Calculated properties

gaseous AgCl(N2) was studied in PBE0-D3(BJ), where its Ag-Cl internuclear separation (center-ligand) equals 2.259 Å, its Ag-N internuclear separation (center-ligand) equals 2.097 Å, its IAO charge on the central Ag equals 0.59 e and its q_Bader(Ag), central atom equals 0.56 e.
Within ωB97X-D3(BJ), gaseous AgCl(N2)⁻ (doublet, in loosely held pieces, anion of: chloro(dinitrogen)silver) is found to have an interatomic distance d(Ag-Cl) of 2.466 Å and a shortest silver–nitrogen distance of 4.071 Å.